DFT results

crystal	system	method	remark	harmonic vibrational wavenumber ν̃ [cm-1]	anharmonic wavenumber ν̃_anh (Morse approximation) [cm-1]	vibrational wavenumber in the harmonic approximation with hydrogen exchanged for deuterium [cm-1]
OH-terminated α-cristobalite SiO2(101) with 4.9 single Si-OH groups per nm²	band of the O-H stretch of OH bonded to Al (one mode per cell) at the reacting site after the step Al-O-H* + HfCl4 → Al-O-HfCl3* + HCl (earlier: AlMe3 monomer binds at O-H and loses Me as CH4, then H2O replaces the grafted group's Me with OH, releasing CH4 (twice)), simulation cell of 1.6 nm²	r²SCAN+rVV10	such values missed their lab check in r2SCAN+rVV10; the product may have lower forms	3885	3701	2830